Crystal, Case, Functional, Remark, Result
reaction dmbd* + O* → CH3C(CH)C(CH2)CH3* + OH* on Ru(10-11), "dmbd: 2,3-dimethylbutadiene", RPBE//rev-vdW-DF2, not checked against measurements, reaction energy at infinite separation of the adsorbed species 0.36 eV
dissociation of adsorbed CHC into adsorbed C2 and H on O-precovered Mo(110) (14.3 O atoms per nm²), 1.12 nm² cell, rev-vdW-DF2, "not checked against measurements; the surface itself rearranges; the layer rearranges into a higher form than its reference, and a lower one may exist; an adsorbed atom has sunk below the surface; the search may have missed a lower arrangement of the layer", reaction energy at infinite separation of the adsorbed species 0.25 eV
clean W(110), "reaction C2H5S* → C2H4 + SH* at a full inhibitor layer of ethanethiol (bound by EtSH → C2H5S* + ½ H2; 6.1 per nm²), 1.48 nm² cell", RPBE//r2SCAN+rVV10, r2SCAN+rVV10 missed its lab check on layers' densities and losses, reaction energy including product desorption 0.45 eV
the reaction IrCp(CO)2* + O* → Ir(cyclo[CCHCHCHCH])(CO)2* + OH* on Ir(211), -, optB88-vdW//rev-vdW-DF2, this method puts whole depositions too far uphill; a pose with a barely broken bond is lower, reaction energy at infinite separation of the adsorbed species -0.39 eV
clean (001) surface of C54-type TiSi₂, "reaction C4H7O* → C3H7* + CO* at a full inhibitor layer of butanal (bound by butanal → C4H7O* + H*; 3.8 per nm²), 1.57 nm² cell", rev-vdW-DF2//r2SCAN+rVV10, r2SCAN+rVV10 missed its lab check on layers' densities and losses; the products may lie far above their lowest places; the slab has a lower form, ΔEr (products adsorbed on the surface) 1.30 eV
surface reaction BC(ads) → B(ads) + C(ads) on Rh(211), -, rev-vdW-DF2, not checked against measurements, reaction energy at infinite separation of the adsorbed species -0.77 eV
methylated a-SiO₂ (SiOCH model) with 2.8 Si-CH₃ and 1.4 OH per nm², "reaction OH* + Si(nBu)(OH)3 → C4H11O3Si* + H2O (Si(nBu)(OH)3 = butyltrihydroxysilane), 1.45 nm² cell", ωB97M-V//r2SCAN+rVV10, not checked against measurements; one patch of a glass that a learned potential made; the slab may have a lower form, adsorbed-product state energy with respect to the isolated reactants -0.98 eV; reaction energy from the separated reactants to the separated products -0.69 eV; desorption energy of the gaseous by-product 0.29 eV
silicon (100) surface in the 2×1 reconstruction with one fluorine atom at each end of every dimer, "etch step (*Si)2(*SiF)SiF + HF(g) → (*Si)2SiF2 + *SiHF (HF breaking the Si-Si dimer bond; doped with As; As in place of a subsurface Si, two bonds from the site), 1.18 nm² cell", HSE06-D3(BJ)//r2SCAN+rVV10, "not checked against measurements; a state is metallic, and so sensitive to the k-mesh; for very heavy doping, and the dopant's effect is uncertain by about 0.1 eV; its electronic state is in doubt", E_rxn (product minus isolated reactants) -1.28 eV